First-principles data

Formula; Symmetry; System; Functional; Remark; Result
β-Si₃N₄(0001) with surface densities of 6.0 nm⁻² for NH₂ and 6.0 nm⁻² for NH; -; "band of the Si-N stretch of NH2 bonded to Si (mixed with the motion of the slab's own bonds; 2 modes per cell) at the reacting site after the step N-H* + RuCp2 → N-Ru(C5H5)* + CpH, cell covering 1.5 square nanometres"; HSE06-D3(BJ); "such values missed their lab check in r2SCAN+rVV10; the product may have lower forms"; harmonic wavenumber (intensity-weighted mean) 877 cm-1
diffusion of the pair of substitutional Ag and a vacancy on Al sites along the Σ5 (210)[001] symmetric tilt grain boundary in L12 Al3Sc; -; -; r2SCAN; not checked against measurements; segregation energy from the same defect in bulk Al3Sc (negative if bound) -1.45 eV
α-cristobalite SiO₂ (101) slab, NH₂ coverage 4.9 nm⁻²; -; etch step (*O)3Si(OH) + H2O(g) + H2O(g) → (*O)2Si(OH)2 + *OH + H2O(g) (H2O breaking the Si-O back bond, with a second H2O as the proton's relay), computational cell spanning 1.63 nm² in the surface plane; r²SCAN+rVV10; "this method missed its lab check on barriers; a better way to the gas may need less; a lower path may exist; the surface is metastable, as it has a lower form"; overall barrier (largest rise from any state to a later one, desorption included) 1.71 eV
sapphire (Al₂O₃); -; Zr_Al-C_O pair, charge -1, atom: Al with 1 C at 1.86 Å and 5 O at 1.88 to 2.06 Å, 1.9 Å from the defect; HSE06 ΔSCF on r²SCAN geometries; such values missed their lab check, which had only other elements; core-level Al 2p binding-energy shift (relative to the perfect crystal) -1.61 eV
Si-Sn co-doped m-HfO₂ (P21/c), 6.25 cat% Si and 6.25 cat% Sn; -; fully relaxed Hf₂₈Si₂Sn₂O₆₄ supercell, one special quasi-random structure; HSE06; not checked against measurements; mean optical permittivity 4.20
gaseous Mn(MeCp); -; name: (methylcyclopentadienyl)manganese; G0W0@ωB97X-D3(BJ)//ωB97X-D3(BJ); not checked against measurements; "binding energy of occupied level 13 (counted from the highest, with levels of like energy grouped) 12.9 eV; binding energy of occupied level 14 (counted from the highest, with levels of like energy grouped) 13.0 eV; binding energy of occupied level 15 (counted from the highest, with levels of like energy grouped) 13.5 eV; binding energy of occupied level 16 (counted from the highest, with levels of like energy grouped) 13.5 eV; binding energy of occupied level 17 (counted from the highest, with levels of like energy grouped) 13.7 eV; binding energy of occupied level 18 (counted from the highest, with levels of like energy grouped) 14.6 eV"
monoclinic HfO2; P21/c; Nb on Hf's site next to interstitial H, charge -1, spin 1/2, about C1 symmetry, nucleus: Nb with 1 H at 1.76 Å and 7 O at 2.08 to 2.32 Å, part of the defect and with the most spin; PBEsol on HSE06 geometries; -; net spin on the atom (in its Voronoi cell) 0.699 electrons
tetragonal (P42/nmc) HfO2 with Y on 3.12% of the cation sites and V on 3.12% of the cation sites; -; stress-free, one quasi-random Hf30YVO64 cell; r²SCAN+rVV10; "this method missed its lab check; the tetragonal cell is distorted, and is tetragonal only on average"; energy relative to the polar Pca21 phase 34.5 meV per formula unit
a-In-Ga-O (cation ratio In:Ga = 1:2); -; "In atom (with a share of the trapped electrons; neighbours O at 2.08, 2.23, 2.41 and 2.51 Å; nearest metal Ga at 2.69 Å; 1.58 Å from the defect) at an O vacancy holding one H (charge -1; as H on metal; the missing O was bonded to 1 In and 2 Ga; nearest metals Ga at 1.5 Å, In at 1.6 Å, Ga at 2.3 Å, Ga at 3.3 Å and In at 3.4 Å)"; r2SCAN; "not checked against measurements; a learned potential made the glass; metals trap two of the electrons, and in HSE06 such forms are almost never as stable as charge +1; without the cell's charged background, about 0.2 eV higher per unit of positive charge; with the core hole its sign may differ"; "initial-state In 1s binding-energy shift (relative to its element's mean in the defect-free film) 0.21 eV; initial-state In 1s binding-energy shift (relative to the same atom without the defect) 0.02 eV"
Ni at the Cu(111)/C-terminated 3C-SiC(-1-1-1) coincidence interface; -; solute on the most compressed Cu site, one per 0.72 nm², 13:9 cell match, 13.9° rotation, SiC strain -1.4% and -1.4%; r2SCAN; "not checked against measurements; an idealized interface, with no sites tried inside the SiC"; segregation energy from a substitutional site in bulk Cu (negative if bound) -0.01 eV
Si; -; Niᵢ-S_Si pair, charge +2, C1 symmetry, atom: the defect's S, with 1 Ni and 4 Si as neighbours; RPBE at r²SCAN's lattice; -; single-atom (Einstein) wavenumber (stiffest axis, with all other atoms held, 64-site cell, one k-point) 321 cm-1
wurtzite ZnO; P63mc; Ir on Zn's site, net spin 2 μB at charge +1 and 3 μB at charge 0; DD-r²SCAN; -; "transition level above valence band (+1/0) 2.56 eV; transition level below conduction band (+1/0) 0.79 eV"
rutile SnO2; P42/mnm; Ge migration by the vacancy mechanism, path: the lowest for long-range travel, on Sn's site, paired with a vacancy of Sn, charge -4; r2SCAN; "depends on the cell's size; not checked against measurements"; migration barrier 2.70 eV
MeCpH adsorbed on Al-terminated D023-ZrAl3(110); -; MeCpH: 1-methylcyclopentadiene; rev-vdW-DF2; this method missed its lab check on binding energies; "harmonic free energy of adsorption at 10 Pa (200 °C) 0.22 eV; harmonic free energy of adsorption at 10 Pa (300 °C) 0.50 eV; harmonic free energy of adsorption at 10 Pa (400 °C) 0.78 eV"
bare (111) surface of cubic bixbyite In₂O₃; -; "surface In atom (bonded to 5 O, and to Cl of the adsorbate; 0.8 Å below the adsorbate-free surface's top heavy atom) beside reacted HfCl4 (split into Cl3Hf (on In and O) and Cl (on In)), coverage 0.56 × 10¹⁴ cm⁻²"; r²SCAN ΔSCF on r²SCAN+rVV10 geometries; "its lab check passed, but had no case like this; its calibration, in a metal, may not carry over; other products may be lower"; core-level In 3d5/2 binding energy (from the vacuum level of the adsorbate-free surface, calibrated to one measured line) 449.29 eV
α-quartz GeO₂; -; Hᵢ-V_Ge pair, charge state 0, C1 symmetry; HSE06 at r²SCAN's lattice; -; "bond length H-O (at the defect) 0.966 Å; distance H···O (to the nearest acceptor that the defect's H faces) 1.986 Å; bond length O-O (at the defect) 1.441 Å"